DFT results

At the HSE06 ΔSCF on r2SCAN+rVV10 geometries level, a Cl atom (in Cl3HMoO2; bonded to Mo) of the adsorbed product of the step O-MoCl4* + H2O2 → O-MoCl3(OOH)* + HCl (earlier: MoCl5 binds at O-H and loses Cl as HCl) on hydroxylated α-cristobalite SiO2(101) (single silanols, 4.9 OH/nm²) (θ = 0.61 nm⁻²) (remark: not checked against measurements; the product may have lower forms) shows a Cl 2p3/2 XPS chemical shift referenced to the Cl atom bonded to H in the free HCl molecule of -2.38 eV.

According to PBEsol ΔSCF on r2SCAN+rVV10 geometries, a Cl atom (bonded to 3 Cu of the surface; one of 2 alike) of the adsorbed product of the step SiH2Cl* → SiH2* + Cl* (earlier: SiH2Cl2 dissociates at its bond to Cl) on uncovered (111) face of copper (θ = 1.14 nm⁻²) (remark: not checked against measurements; the product may have lower forms) has a Cl 2p3/2 BE shift (after adding the work function of the surface without adsorbates, reference: Cl attached to Si in SiH2Cl2 vapor) of -3.21 eV.

At the RPBE ΔSCF on r2SCAN+rVV10 geometries level, a Cl atom (bonded to 3 Ta of the surface) of the adsorbed product of the step SiH2Cl2 → SiH2Cl* + Cl* on uncovered (110) face of tantalum (θ = 0.81 nm⁻²) (remark: not checked against measurements; the product may have lower forms) shows a Cl 2p3/2 BE shift (after adding the work function of the surface without adsorbates, reference: Cl attached to Si in SiH2Cl2 vapor) of -1.98 eV.

According to PBEsol ΔSCF on r2SCAN+rVV10 geometries, a Cl atom (bonded to Ga of the surface; accepting an H bond from O) of reacted SiMe3Cl (split into C3H10OSi (with OH from the slab, with no bond to the surface) and Cl (on Ga)) on GaN(0001) with 0.75 ML OH and 0.25 ML H2O together capping every top Ga atom (θ = 0.95 nm⁻²) (remark: not checked against measurements; the slab has an unscreened polarization field; the surface is metastable, as it has a lower form; other products may be lower) has a Cl 2p3/2 binding energy shift relative to Cl bonded to Si in gas-phase trimethylchlorosilane of -1.82 eV.

According to PBEsol ΔSCF on r2SCAN+rVV10 geometries, a Cl atom (in Cl4Ta; bonded to Ta, and to Mo of the surface; one of 2 alike) of the adsorbed product of the step TaCl5 → TaCl4* + Cl* on bare Mo(110) (coverage 0.89 per nm²) (remark: not checked against measurements; the product may have lower forms) has a ΔE_B(Cl 2p3/2) + Φ(adsorbate-free surface), relative to the average over 5 Cl bonded to Ta in gaseous TaCl5 of -2.09 eV.

According to r2SCAN ΔSCF on r2SCAN+rVV10 geometries, a Cl atom (bonded to Hf of the surface; accepting an H bond from O; Cl-surface Hf 2.56 Å) of reacted Si2Cl6 (split into Cl4Si2 (on O) and 2 × Cl (on Hf)) on hydroxylated monoclinic (-111) HfO2 with surface densities of 2.3 × 10¹⁴ cm⁻² terminal OH, 2.3 × 10¹⁴ cm⁻² bridging OH and 2.3 × 10¹⁴ cm⁻² H2O (θ = 0.76 nm⁻²) (remark: not checked against measurements; other products may be lower) has a Cl 2p3/2 XPS chemical shift referenced to the Cl atom bonded to Si in the free Si2Cl6 molecule of -3.82 eV, an initial-state term of ΔE_B(Cl 2p3/2) relative to Cl attached to Si in Si2Cl6 gas of -2.55 eV and a final-state component ΔE_final of the Cl 2p3/2 shift from Cl bonded to Si in Si2Cl6 gas of -1.27 eV.

According to HSE06 ΔSCF on r2SCAN+rVV10 geometries, a Cl atom (bonded to Al, and to Zr of the surface) of intact adsorbed AlCl3 on ZrO2(-111) (monoclinic, hydroxylated, bridging OH at 4.5 nm⁻²) (θ = 0.75 nm⁻²) (remark: not checked against measurements; a bond of the surface opens) has a Cl 2p3/2 XPS chemical shift referenced to the Cl atom bonded to Al in the free AlCl3 molecule of -2.91 eV.

According to PBEsol ΔSCF on r2SCAN+rVV10 geometries, a Cl atom (bonded to Mo; accepting 2 H bonds from N; one of 2 alike) of intact adsorbed MoO2Cl2 on AlN(10-10), with one F on each top Al and one H on each top N (θ = 1.08 nm⁻²) (remark: not checked against measurements) has a Cl 2p3/2 XPS chemical shift referenced to the Cl atom bonded to Mo in the free MoO2Cl2 molecule of -1.80 eV.

At the PBEsol ΔSCF on r2SCAN+rVV10 geometries level, a Cl atom (bonded to Al, and to Ti of the surface; one of 2 alike) of intact adsorbed AlMeCl2 on bare TiN(100) (coverage 0.86 per nm²) (remark: not checked against measurements) shows a core-level Cl 2p3/2 binding-energy shift (relative to Cl bonded to Al in gaseous AlMeCl2, after adding the adsorbate-free surface's work function) of -3.02 eV.

According to r2SCAN ΔSCF on r2SCAN+rVV10 geometries, a Cl atom (bonded to Ta, and to Zn of the surface) of intact adsorbed TaCl5 on amorphous InGaZnO4 surface with OH at an areal density of 6.9 nm⁻² (θ = 0.86 nm⁻²) (remark: not checked against measurements; one small patch, and a learned potential made the glass; the surface is metastable, as it has a lower form; at best metastable, as a reacted form is lower; a bond of the surface opens) has a core-level Cl 2p3/2 binding-energy shift relative to Cl bonded to Ta in gaseous TaCl5, a mean over 5 such atoms of -2.26 eV, an initial-state part of the Cl 2p3/2 BE shift, referenced to Cl bonded to Ta in gaseous TaCl5, mean over 5 such atoms of -1.23 eV and a chlorine 2p3/2 shift, final-state (screening) part, relative to Cl bonded to Ta in gaseous TaCl5, averaged over 5 such atoms of -1.03 eV.

According to PBEsol ΔSCF on r2SCAN+rVV10 geometries, a Cl atom (bonded to W, and to 2 Ru of the surface) of intact adsorbed WCl5 on Ru(0001)-(2×2) with 0.25 ML of O in hcp sites (θ = 0.99 nm⁻²) (remark: not checked against measurements) has a Cl 2p3/2 BE shift (after adding the work function of the surface without adsorbates, reference: Cl attached to H in HCl vapor) of -2.98 eV.

At the HSE06 ΔSCF on r2SCAN+rVV10 geometries level, a Cl atom (bonded to Si of the surface) of reacted SiH2Cl2 (split into ClH2Si (on Si) and Cl (on Si)) on unpassivated Si(111) surface in the 2×2 adatom–rest-atom structure (θ = 0.65 nm⁻²) (remark: not checked against measurements; the real surface's full reconstruction is left out; other products may be lower) shows a Cl 2p3/2 XPS chemical shift referenced to the Cl atom bonded to Si in the free SiH2Cl2 molecule of -2.74 eV.

At the PBEsol ΔSCF on r2SCAN+rVV10 geometries level, a Cl atom (bonded to Si of the surface) of reacted TaCl5 (split into Cl3Ta (on Co and Si), Cl (on Si) and Cl (on Co and Si)) on pristine CoSi2(111) terminated by a complete Si–Co–Si triple layer (θ = 0.91 nm⁻²) (remark: not checked against measurements; other products may be lower) shows a ΔE_B(Cl 2p3/2) + Φ(adsorbate-free surface), relative to the average over 5 Cl bonded to Ta in gaseous TaCl5 of -2.33 eV.

According to all-electron r2SCAN ΔSCF on r2SCAN+rVV10 geometries, a Cl atom (bonded to B; one of 3 alike) of gaseous boron trichloride (BCl3) (isolated-molecule calculation) has a Cl 2p3/2 XPS chemical shift referenced to the Cl atom bonded to H in the free HCl molecule of -0.49 eV.

At the PBEsol ΔSCF on r2SCAN+rVV10 geometries level, a Cl atom (in BCl2; bonded to B, and to 2 W of the surface) of the adsorbed product of the step BCl3 → BCl2* + Cl* on uncovered (110) face of tungsten (θ = 0.88 nm⁻²) (remark: not checked against measurements; the product may have lower forms) shows a Cl 2p3/2 BE shift (after adding the work function of the surface without adsorbates, reference: Cl attached to B in BCl3 vapor) of -1.95 eV.

According to HSE06 ΔSCF on r2SCAN+rVV10 geometries, a Cl atom (bonded to Si, and to Si of the surface) of intact adsorbed SiMe3Cl on beta-Si3N4 (10-10) (clean surface) (θ = 0.76 nm⁻²) (remark: not checked against measurements; at best metastable, as a reacted form is lower) has a Cl 2p3/2 binding energy shift relative to Cl bonded to Si in gas-phase trimethylchlorosilane of 1.65 eV.